* adsorbed AlH₃(N(CH₃)₃) on Mo(110): rev-vdW-DF2 (remark: this method missed its lab check on binding energies; some starts fell apart, so it may be short-lived) G_ads (harmonic), 10 Pa, 200 °C -2.21 eV, G_ads (harmonic), 10 Pa, 300 °C -1.94 eV, G_ads (harmonic), 10 Pa, 400 °C -1.67 eV
* cyclo[CH2CH2CH2CH2CHCH] adsorbed on Ru(10-15): rev-vdW-DF2 (remark: this method missed its lab check on binding energies) G_ads (harmonic), 10 Pa, 200 °C -0.67 eV, G_ads (harmonic), 10 Pa, 300 °C -0.40 eV, G_ads (harmonic), 10 Pa, 400 °C -0.15 eV